Ir₂Al₃ (P6₃/mmc, hexagonal), at 6 GPa; r2SCAN meta-GGA (remark: doubtful); c-axis length 12.81 angstrom
chalcopyrite AgAlS2 (I-42d), -2% biaxial strain in the (100) plane; HSE06 hybrid DFT; c-axis length 10.17 angstrom; density 3.930 g/cm^3; average distance from each atom to its closest neighbor 2.327 angstrom; shortest bond length from S to its first coordination sphere 2.247 angstrom; maximum first-shell bond length around sulfur 2.571 angstrom; out-of-plane strain ε⊥ for the (100) orientation 2.506 %; vs experiment: unstrained AgAlS2 (chalcopyrite, I-42d): a = 5.72, c = 10.13 Å, density 3.94 g/cm³